At the PET-OMat-S (machine-learned potential) level, neutral Ge<sub>Ni</sub> (site 2 of 4) in titanium nickel germanide Ti<sub>5</sub>Ni<sub>5</sub>Ge<sub>6</sub> (Pm) (32-atom host supercell, chemical potentials taken from the elemental phases) shows a formation energy of 0.44 eV.
According to HSE06, the cadmium mercury telluride Cd<sub>5</sub>HgTe<sub>6</sub> (C2) has a lattice constant a of 14.68 Å, a lattice constant b of 6.561 Å, a lattice constant c of 9.285 Å, a density of 5.984 g/cm³, a mean distance to the nearest neighbour of 2.841 Å and a β of the conventional cell of 108.4 °.
According to HSE06, P substituting for N (next to 4 Sc and 2 Y) in Y2Sc5AlN8 (C2/m) (1 in 16) has a theoretical widest gap near the Fermi level of 0.888 eV and a theoretical gap between filled and empty levels of 0.888 eV.
At the LDA level, neutral Ca<sub>In</sub> in Ca<sub>2</sub>InBi<sub>5</sub> intermetallic (I4/mmm) (32-site supercell) shows a density of states within about 0.4 eV of the Fermi level of 0.516 states/eV per atom.